First-principles data

compound & symmetry & theory & remark & compression modulus [GPa] \\
\hline
tetragonal ZnMoNbTi & P4mm, tetragonal & PET-OMat-S (machine-learned potential) & - & 142 \\
orthorhombic Cd$_{4}$SSe$_{2}$Te & Amm2, orthorhombic & Stillinger-Weber (force field) & - & 52 \\
orthorhombic Zn$_{2}$MgS$_{2}$Te & Imm2, orthorhombic & PBEsol & - & 60 \\
Bi2Zn2KRb & P-3m1 & PET-OMat-S (machine-learned potential) & - & 19 \\
orthorhombic Ni$_{6}$TiZr & Cmmm, orthorhombic & EAM (force field) & - & 140 \\
tetragonal PdNi$_{7}$Si$_{4}$ & I$\bar{4}$2m, tetragonal & PET-OMat-S (machine-learned potential) & - & 160 \\
orthorhombic Ni$_{2}$AuAgSr$_{2}$Si$_{4}$ & C222, orthorhombic & PBEsol & - & 100 \\
V3In & Pm-3n & MACE-MPA-0 (machine-learned potential) & doubtful: the cell is unstable against strain in DFT & 150 \\
rhombohedral BiAg$_{2}$KCl$_{6}$ & R$\bar{3}$, rhombohedral & PBEsol & - & 15 \\
tetragonal VAg$_{2}$CuTe$_{4}$ & P$\bar{4}$2m, tetragonal & r2SCAN & - & 24 \\
orthorhombic Sn$_{2}$PbBaF$_{8}$ & Imm2, orthorhombic & SevenNet-0 (machine-learned potential) & - & 37 \\
triclinic BiTlNa$_{2}$I$_{3}$Br$_{3}$ & P1, triclinic & PET-OMat-S (machine-learned potential) & - & 11 \\
trigonal ZrNaCsF$_{6}$ & P312, trigonal & PET-MAD-S 1.6 (machine-learned potential) & - & 23 \\
tetragonal Al$_{2}$InYN$_{4}$ & I$\bar{4}$, tetragonal & PBEsol & - & 157 \\
hexagonal Nb$_{3}$C$_{2}$P & P6$_{3}$/mmc, hexagonal & PBEsol & - & 266 \\
orthorhombic MgSi$_{2}$O$_{5}$ & Cmcm, orthorhombic & SevenNet-l3i5 (machine-learned potential) & - & 158 \\
cubic YK$_{2}$O$_{6}$I & Fm$\bar{3}$m, cubic & LDA & - & 131 \\
cubic PdRuP & F$\bar{4}$3m, cubic & PET-OMAD-S (machine-learned potential) & - & 223 \\
Mo2SSeTe2 & R3m & rVV10 & - & 48 \\
Y2Zn2Te & P-6m2 & PBEsol & - & 70 \\
SnPt2S2Se4 & C2 & PET-OMat-S+D3(BJ) (machine-learned potential) & doubtful: it relaxed to a cell whose proportions differ from the given one's by over 8% & 43 \\
orthorhombic Ga$_{2}$RhMg$_{3}$ & Immm, orthorhombic & MACE-MPA-0 (machine-learned potential) & doubtful: it relaxed to a cell whose proportions differ from the given one's by over 8% & 67 \\
monoclinic MgBa$_{2}$B$_{2}$S$_{6}$ & C2/m, monoclinic & PBEsol & - & 45 \\
tetragonal InAlCu$_{4}$Sc$_{6}$ & I4/mmm, tetragonal & PET-OMAD-S (machine-learned potential) & - & 83 \\
orthorhombic AlLaSe$_{2}$ & Pmn2$_{1}$, orthorhombic & PBEsol & - & 63 \\
tetragonal AlRu$_{2}$Ge & P4/mmm, tetragonal & PBEsol & - & 235 \\
MgPtIn & I4mm & PBEsol & - & 108 \\
Mg4STe3 & R3m & PET-OMAD-S (machine-learned potential) & - & 38 \\
trigonal SnTiZrS$_{6}$ & P3m1, trigonal & HSE06+D3(BJ) & - & 46 \\
tetragonal PtTi$_{2}$Si$_{2}$ & P4/mbm, tetragonal & PBEsol & - & 183 \\
tetragonal Ti$_{2}$W$_{5}$Ta & I4/mmm, tetragonal & PBEsol & - & 249 \\
In5P4Sb & I-4 & PBEsol & - & 61 \\